DFT results

According to PET-OMat-S (machine-learned potential), RuAl7 in Fmmm, #69 has a formation energy per atom of -0.22 eV/atom.

At the HSE06 hybrid DFT level, SrYSi4 in I-4m2, #119 (in the SrYAl4 lattice) shows a computed bandgap of 0.00 eV.

According to vdW-DF2, PtPdAgIn in Pmmm, #47 has a lowest Γ-point phonon frequency excluding acoustic modes (imaginary reported as negative) of 66.42 1/cm.

According to CHGNet 0.3.0 (machine-learned potential), CaSr3S4 in P4/mmm, #123 (ε_biax = +3% in the (100) plane) has a strain energy per atom of 9.141 meV atom⁻¹ and a mean in-plane normal stress in the tension-positive convention of 1.808 GPa.

According to MS0, Ga4Se7S in P1 (remark: doubtful: it includes the strain energy of another functional's geometry) has an alloy formation enthalpy from the P1 parent compounds GaSe2 and GaS2 of -4.435 meV atom⁻¹.

At the HSE06 hybrid DFT level, bismuth tetroxide (BiO2) in C2/c, #15 (uniaxial [100] strain of -2.4%) (remark: doubtful: this method may have relaxed the cell to another structure than the given one; without LO-TO splitting) shows a highest optical phonon frequency at Γ of 704 1/cm.

According to MACE-MPA-0 (machine-learned potential), AgZr2Sn in I4/mmm, #139 (remark: without LO-TO splitting) has a highest optical phonon frequency at Γ of 186 1/cm.

According to rVV10, WSn2S2Se4 in P3m1, #156 has a lowest Γ-point phonon frequency excluding acoustic modes (imaginary reported as negative) of 19.26 1/cm.

According to DFT (PBEsol), NaAg3ZrSe4 in P-43m, #215 ((111) in-plane biaxial strain of +2%, no out-of-plane cell relaxation) (remark: without LO-TO splitting) has a highest optical phonon frequency at Γ of 270 1/cm.

At the r2SCAN+D3(BJ) level, C4N6 in Cmce (at 4 GPa) shows a maximum distance from C to its first-shell neighbors of 1.419 angstrom and a relative volume change of -17.26 %.

At the HISS level, Ni4LiCu in P2/m, #10 shows a DOS within ~0.4 eV of E_F of 0.291 states/eV per atom, a spin polarization P close to the Fermi level of -32.17 % and a largest on-site spin moment of 0.904 μB.

According to r2SCAN meta-GGA, SnSi7 in P3m1, #156 has a DOS within ~0.2 eV of E_F of 0.063 states/eV per atom.

According to HSE06+BSE, K2MgCl2I2 in I4/mmm, #139 has a RI at 589 nm (incl. excitons) of 1.957.

At the HSE06 hybrid DFT level, GaAlB2Sb4 in Pmm2, #25 shows a cell volume per atom of 23.2 Å³/atom.

At the SG4 level, CuNi2AuN in P4/mmm, #123 shows an in-plane ρλ product of 10.37 10⁻¹⁶ Ω m², a ρλ product along [001] of 26.55 10⁻¹⁶ Ω m², a Poisson's ratio (Voigt–Reuss–Hill average) of 0.342, a polycrystalline P-wave velocity of 5.244 km s⁻¹, a polycrystalline transverse sound velocity of 2.567 km s⁻¹ and a θ_D from elastic constants of 385.8 K.

According to r2SCAN meta-GGA, Mg2Cd2ZnS5 in Cm, #8 has a CBM effective mass of 0.23 m0.

According to PET-MAD-S 1.6 (machine-learned potential), ZnCdCl4 in P2221 has a bulk modulus of 9 GPa.

At the vdW-DF2 level, IrRh2P3I5Cl in Cm, #8 shows a cell volume per atom of 28.2 Å³/atom.

According to DFT (PBEsol), In2AlGa2P4As in Cm has a formation energy per atom of -0.34 eV/atom.

According to HSE06 hybrid DFT, MgScCu2 in Fm-3m (-2% biaxial strain in the (111) plane) (remark: without LO-TO splitting) has a highest optical phonon frequency at Γ of 284 1/cm.

At the DFT (PBEsol) level, Al4GeO8 in C2/m, #12 (uniaxial [100] strain of +2%) shows a lowest Γ-point phonon frequency excluding acoustic modes (imaginary reported as negative) of 165.8 1/cm, a direction-averaged optical dielectric constant of 3.255 and a static refractive index n(0) averaged over directions of 1.804.

At the DFT-LDA level, Mg3Sc2Os in P4/mmm, #123 shows a formation energy per atom of -0.25 eV/atom.

According to DFT (PBEsol), IrPd3Cu4 in P4/mmm has a lowest Γ-point phonon frequency excluding acoustic modes (imaginary reported as negative) of 59.46 1/cm, a phonon-limited basal-plane resistivity at 300 K of 10.93 μΩ-cm, a ρ_c (phonon-limited, 300 K) of 19.89 μΩ-cm, an electron-phonon coupling constant λ of 0.323 and an electron mean free path at 300 K of 7.952 nm.

According to SCAN0, Ba2CuNiO4 in C2/m, #12 (ε_biax = -2% in the (001) plane) has a magnetic moment per atom of 0.12 Bohr magnetons per atom.